First-principles data

| formula | symmetry | system | theory | result |
|---|---|---|---|---|
| ordered SrClBr0.5I0.5 | R3m | +3.6% biaxial strain in the (0001) plane | GLLB-SC | mean electron mass 0.38 electron masses |
| ordered AlAs0.25Sb0.75 | Amm2 | - | PBEsol | longitudinal speed of sound in a polycrystal 4.881 km/s; transverse speed of sound in a polycrystal 2.731 km/s; elastic Debye temperature 299.2 K |